| Crystal | Method | Remark | Allen-Feldman thermal conductivity (100 K) [W/(m K)] | Allen-Feldman thermal conductivity (150 K) [W/(m K)] | Allen-Feldman thermal conductivity (200 K) [W/(m K)] | Allen-Feldman thermal conductivity (250 K) [W/(m K)] | Allen-Feldman thermal conductivity (400 K) [W/(m K)] | Allen-Feldman thermal conductivity (500 K) [W/(m K)] |
|---|---|---|---|---|---|---|---|---|
| non-crystalline arsenic-antimony-selenium (14 at.% As, 36 at.% Sb and 50 at.% Se) | r2SCAN+rVV10 | a learned potential made the glass; this method failed its lab check; its conductivities tend to be low | 0.147 | 0.157 | 0.161 | 0.163 | 0.165 | 0.165 |